Computed values

[scalar-relativistic Hartree-Fock] two-atom system of uncharged Zn and Hf in free space, lowest electronic state found, relative to the separated-atom limit (remark: not checked against measurements; lacks spin-orbit coupling, which matters here): potential energy of interaction with the atoms 1 Å apart = 157.5 eV, potential energy of interaction with the atoms 1.1 Å apart = 100.5 eV, potential energy of interaction with the atoms 1.2 Å apart = 65.36 eV, potential energy of interaction with the atoms 1.3 Å apart = 43.32 eV, potential energy of interaction with the atoms 1.4 Å apart = 29.38 eV, potential energy of interaction with the atoms 1.5 Å apart = 20.39 eV
[B2GP-PLYP-D3(BJ)//ωB97X-D3(BJ)] dissociative electron ionisation of an isolated Fe(CO)₄(NH₃) molecule into Fe(CO)₄⁺, neutral NH₃ and 2 outgoing electrons (remark: not checked against measurements; the double hybrid and the other functionals disagree; a ground state's spin is unsure): minimum energy thermochemically required for the reaction at 0 K = 9.84 eV
[PW6B95-D3(BJ)//ωB97X-D3(BJ)] ligand-exchange pathway from Pt(CH₃)₂(CO)₂ + AlCl₃ to Pt(CH₃)Cl(CO)₂ + Al(CH₃)Cl₂ in the gas phase (remark: not checked against measurements; the saddle lies below the separated products): enthalpy of activation at 298 K (singlet pathway, from separated reactants) = -0.1 kJ/mol
[harmonic transition-state theory on optB88-vdW//rev-vdW-DF2] PH₂(ads) → PH(ads) + H(ads) on Si-terminated tetragonal MoSi₂(112) (remark: the same calculation in rev-vdW-DF2 missed its lab check on barriers): log10 of the forward rate constant in s⁻¹ at 200 °C = 5.9, log10 of the forward rate constant in s⁻¹ at 300 °C = 7.0, log10 of the forward rate constant in s⁻¹ at 400 °C = 7.7, lg(k_rev/s⁻¹) at 300 °C, site-normalised, unit coverages = 3.9